Simulation summary

| crystal | space group | method | bandwidth of hyperbolic dispersion [eV] | chroma √(a*² + b*²) | L* | CIE a* | b* | lowest principal plasma energy [eV] |
|---|---|---|---|---|---|---|---|---|
| SrSb | P6_3/mmc | r2SCAN | 1.52 | 6 | 68 | -5 | -4 | 0.95 |